Simulation summary

ordered Hf₀.₅Zr₀.₅O₂ (Pc, no. 7), Cr replacing Hf (Cr_Hf), polar orthorhombic phase, Hf and Zr in alternate (001) planes, charge 0, spin 1, about C1 symmetry, nucleus: Zr with 7 O at 2.04 to 2.33 Å, 3.34 Å from the atom with the most spin by DD-PBE0 on HSE06 geometries → atomic spin population (Voronoi partitioning) 0.004 electrons
O vacancy near the interface of a-Al₂O₃ on ML WSe₂, 4.8 Å from interface 1 in a-Al₂O₃, coordinated by 3 Al by HSE06+D3(BJ) (remark: one site in one model) → net magnetic moment (spin only) in charge state +2 0.00 Bohr magnetons, shortest distance between Al atoms on opposite sides of the vacancy, charge state +2 4.31 Å
Pca21 Hf₀.₅Zr₀.₅O₂ with Se replacing 1.56% of the anions, σ = 0, Hf₁₆Zr₁₆O₆₃Se SQS (one configuration), monodomain, direction 1 = longest axis, direction 3 = +P defined from the fluorite structure by r2SCAN (remark: not checked against measurements) → piezoelectric coefficient e33 -1.31 C/m², piezoelectric coefficient e31 -1.79 C/m², piezoelectric coefficient e32 -1.49 C/m², piezoelectric coefficient e15 -0.20 C/m², piezoelectric coefficient e24 0.66 C/m²
wurtzite ZnO(101̄0) fluorinated to 11.9 F/nm², N atom (bonded to 2 C and Si) of intact adsorbed SiMe2(NMe2)2, adsorption density 0.75 nm⁻² by PBEsol ΔSCF on r2SCAN+rVV10 geometries (remark: its lab check passed, but had no case like this; the surface is metastable, as it has a lower form; a bond of the surface opens) → N 1s binding energy (referenced to the vacuum level of the adsorbate-free surface, calibrated to one measured line) 405.21 eV
ordered AlSb₀.₁₂₅As₀.₈₇₅ (F4̄3m, no. 216), Li replacing Al (Li_Al), ordered alloy, 16e site, 4 As neighbours at a mean 2.48 Å by DD-RSH-CAM (remark: this charge state isn't settled) → nearest-neighbour Li–As distance, charge state -2 2.47 Å, off-centre displacement of the Li atom at charge -2 0.04 Å
initially clean GaAs(110) after adsorption of 8.9 O atoms per nm², 1.35 nm² surface cell by RPBE//r2SCAN+rVV10 (remark: a rebuilt layer, which a real surface needn't reach; r2SCAN+rVV10 missed its lab check on level shifts) → shift of the vacuum level from the unmodified surface, relative to the potential deep in the slab 0.14 eV
interstitial C at the Σ5 (210)[001] symmetric tilt grain boundary in fcc Cu, one C atom per 0.14 nm² of boundary, pulled along its normal at 0 K with the lateral lattice held, 30-site bicrystal 3.6 Å across at its narrowest with boundaries 12 Å apart, strain counted from the clean bicrystal's length, tension positive by RPBE → stress along the loading direction at 13.5% strain 10.7 GPa, stress along the loading direction at 18% strain 10.7 GPa, stress along the loading direction at 21% strain 11.9 GPa, stress along the loading direction at 24% strain 10.7 GPa
β-silicon nitride, P–Ge complex (P_Si–Ge_Si), N↑ − N↓ equivalent to 0 μB at q = -1 and 1 μB at q = -2, higher-lying local minimum at q = -2 by DD-r2SCAN (remark: it has rearranged away from the named sites; one charge is never the lowest (negative U); such values missed their lab check) → emission FWHM at 0 K for hole capture in charge state -2 0.67 eV
clean Rh(111) single-crystal surface, ordered monolayer of the sulfonic acid C6H6O3S (R-SO3H → RSO3* + ½ H2, R = phenyl), 4.6 molecules per square nanometre, with 2 in the computational cell by BEEF-vdW on rev-vdW-DF2 geometries (remark: this kind of calculation missed its lab check; such changes were mostly too negative) → work function difference (coated minus uncoated) -2.56 eV
niobium carbide (Fm3̄m, no. 225), V_C–F complex, fluorine with 6 Nb and 12 C in its coordination shell by RPBE on rescaled r2SCAN geometries (remark: not checked against measurements) → interstitial F–vacancy binding energy without zero-point correction (positive = attractive) 3.78 eV, vacancy trap binding energy for the fluorine interstitial (attraction positive, r2SCAN ZPVE included) 3.79 eV
TaN (P-6m2), cleavage through a sheet of Ru on Ta sites in the (10-10) plane, WC-type structure, 2.95 Ru per nm² or 1 per 4 primitive cells of the plane, neutral cell, cut between atomic planes 1.70 Å apart, with N outermost on one side and Ta on the other, with Ru on the relaxed surface after cleaving, on the side cut with Ta outermost by r2SCAN (remark: r2SCAN probably overstates the clean faces' magnetism) → Ru Bader charge 0.27 e, shortest ruthenium-nitrogen distance 2.166 Å, signed perpendicular distance Δz of Ru above the outermost atom of the host -0.58 Å
cubic diamond (carbon), S–N complex (S_C–N_C), S = 1/2 center, net charge +2, symmetry ~C3v by DD-PBE0 on HSE06 geometries → total carbon spin population 0.20 electrons, total nitrogen spin population 0.44 electrons, total sulfur spin population 0.35 electrons
amorphous indium gallium oxide with an atomic In:Ga ratio of 3:1, O atom (bonded to 3 In; 2.40 Å from the defect) at interstitial H (charge -1; as a hydroxyl; nearest metals In at 2.5 Å, Ga at 2.7 Å, In at 2.8 Å, In at 2.8 Å and In at 3.1 Å) by r2SCAN (remark: such values missed their lab check; a learned potential made the glass; metals trap two of the electrons, and in HSE06 such forms are almost never as stable as charge +1) → C_Q(¹⁷O) 3.70 MHz, quadrupole asymmetry parameter η 0.20
antipolar Hf₀.₅Zr₀.₅O₂ (orthorhombic, Pbca, No. 61) with cation-site occupancies of 3.12% La and 3.12% Gd and a compensating O-site vacancy fraction of 1.56%, zero stress, one Hf₁₅Zr₁₅LaGdO₆₃ special quasirandom structure (SQS) by r2SCAN+rVV10 → cell volume normalised by the number of cation sites 33.78 Å³
In-Ga-Zn oxide (amorphous, 3:1:1 metal atomic ratio), In atom (bonded to 6 O at 2.07 to 2.64 Å), defect-free quenched configuration #8 by r2SCAN (remark: such values missed their lab check, which had only other elements; a learned potential made the glass) → ¹¹⁵In quadrupole coupling C_Q (eQV_zz/h) 214 MHz, quadrupole asymmetry parameter η 0.28
Hf-O bond breaking by H₂O₂(aq), without O-O scission, in HfO₂ modeled as a Hf(OH)₂F-OHf(OH)₃ cluster, pathway with the entering group first bound to the metal, at 1 M etchant with 3 more explicit waters by PBE0-D3(BJ)/SMD//B3LYP-D4 (remark: this method missed its lab check; the metal has fewer neighbors than in many solids, so may react far more easily than its film; the metal may hold too few waters; ωB97M-V's barriers on metals are below measured ones; forms with a further bridge, which can be much lower, were left out) → Gibbs free energy of activation ΔG‡ at 25 °C for the greatest climb from the reactants or any previously reached minimum 56.6 kJ/mol, log10 of the reaction rate per bond in 1/s from the Eyring equation at 25 °C with 1 M etchant 2.9
(100)-oriented molybdenum with 15.2 × 10¹⁴ nitrogen atoms/cm² added to its bare surface, recoil ejection of N from the surface, outermost N atom with 3 N-Mo bonds to the surface, recoil along the outward surface normal, 0.79 nm² cell, 0 K by r2SCAN molecular dynamics (remark: this method missed its lab check on differences between elements' cohesive energies) → threshold energy for recoil ejection 8.08 eV, threshold recoil energy / frozen-atom removal energy 1.04
one Ni adatom on the Au(111) surface biaxially compressed by 1.5% by r2SCAN+rVV10 (remark: not checked against measurements) → lowest hopping diffusion barrier 0.132 eV
wurtzite AlN alloyed with Sr and Hf at 12.5% and 12.5% of the cation sites, respectively, zero stress, one Al₃₆Sr₆Hf₆N₄₈ special quasirandom structure (SQS) by r2SCAN+rVV10 (remark: this method missed its lab check) → squared thickness-mode coupling factor k_t² 6.3 %
near-interface C_Si–H complex in the SiO₂/4H-SiC(112̄0) system, d = 0.9 Å into 4H-SiC from interface 1 by HISS (remark: one site in one model; not checked against measurements) → detachment energy of hydrogen as a free atom, with the charge state staying at +1 4.47 eV, detachment energy of hydrogen as a free atom, with the charge state staying at -1 3.80 eV, Eb(H) (free-atom reference, EF = EV of 4H-SiC, positive if bound) 4.47 eV, energy gain on capture of a neutral H atom from vacuum (Fermi level at the centre of the 4H-SiC gap, positive if exothermic) 2.71 eV, binding energy relative to an isolated H atom with the Fermi level at the conduction band minimum of 4H-SiC (positive = bound) 3.80 eV
aluminum nitride, vacancy–Be complex (V_N–Be_Al), minimum-energy configuration at every charge state by DD-r2SCAN (remark: not checked against measurements) → relaxation volume ΔV_rel of the +2 charge state, Fermi energy at the valence band edge 3.1 Å³, relaxation volume of the defect with charge +2, electron chemical potential at the CBM 17.1 Å³, formation energy shift per percent of tensile biaxial (001) strain, q = +2, at EF = EV 75 meV/%, strain derivative of the defect formation energy for uniaxial stress along [100] (tensile strain positive), charge state +2, EF at the VBM, minimum over defect orientations 15 meV/%, max. dE_f/dε over orientations (uniaxial stress ∥ [100], tensile ε > 0, q = +2, EF = E_VBM) 50 meV/%
excess sulfur atom in a-W₂N, results from individual cells averaged by r2SCAN on a learned potential's geometries (remark: a learned potential made the glass; too high, as those sites weren't relaxed in DFT) → median site-energy offset above the most stable site, excluding it 3.46 eV
V_O+NH defect near the interface of a-HfO₂ on single-layer WS₂, 1.1 Å into the a-HfO₂ from interface 1 by r2SCAN+rVV10 (remark: one site in one model; shallow levels aren't counted; the passivant doesn't stay bonded at the defect) → energetically favoured charge state with the Fermi level at the valence-band maximum of single-layer WS₂ 2 e, energetically most favourable defect charge with the Fermi level at the CB edge of a single WS₂ layer 0.00 e
α-alumina, Si–Cl complex (Si_Al–Cl_O), charge 0, C1 symmetry, atom: the defect's Si, with 3 O as neighbours by r2SCAN → largest eigenvalue of the on-site force-constant matrix (all other atoms held fixed) 31.5 eV/Å², intermediate principal value of the onsite force-constant tensor Φii (all other atoms clamped) 30.1 eV/Å², minimum principal value of the onsite force-constant tensor Φii (all other atoms clamped) 25.9 eV/Å²